First-principles data

the aqueous conversion of [Ce(C4H5NO4)(H2O)6]⁺ (tricapped trigonal prismatic, doublet, ligand bound by 1 amine N and 2 carboxyl O) to [Ce(C4H6NO4)(OH)(H2O)6]⁺ (square antiprismatic, doublet, ligand bound by 1 carboxyl O, protonated at amine N) (balanced by liquid water; ligand, in any protonation state: L-aspartate) was studied in ωB97M-V/SMD//B3LYP-D4 with no outer waters (remark: not checked against measurements), where its ΔG°(25 °C) equals 32.1 kJ/mol.

a shorted capacitor of wurtzite Al0.86Sc0.14N (0001) between Ti(0001) electrodes (8 cation planes thick, ordered alloy with zigzag chains of the rarer cation, hcp Ti strained to fit the film, single domain) was studied in spin-polarized r2SCAN+rVV10 on geometries relaxed without spin (remark: the same calculation in HSE06 missed its lab check; an interface reacted), where its electron Schottky barrier height with polarization pointing away from the interface equals 0.80 eV, its Schottky barrier for electrons ΦBn (P toward the contact) equals 1.92 eV, its p-type SBH (polarization away from the interface) equals 3.11 eV and its hole barrier Φh at the interface with positive bound polarization charge equals 1.99 eV.